First-principles data

At the GGA-PBE level, fcc Ni (remark: doubtful: it includes the strain energy of another functional's geometry) shows a total energy with respect to the body-centered cubic phase of -102.6 meV/atom.

According to LDA, hcp Fe in P63/mmc (remark: doubtful) has a total energy with respect to the body-centered cubic phase of -184.2 meV/atom.